At the PET-OMAD-S (machine-learned potential) level, ordered PbS0.25Se0.5Te0.25 (R3m) (at 1.5 GPa) shows a volume of 28.1 Å3/atom.

At the PET-OMAD-S (machine-learned potential) level, Cs2PbBrCl2I (Imm2) shows a volume of 42.6 Å3/atom.

According to r2SCAN, TaTi3C2Si2 (Pmm2) has a volume of 13.8 Å3/atom.

According to PBEsol, K2NiF4-type Rb2ZnF4 (I4/mmm) has a volume of 16.6 Å3/atom.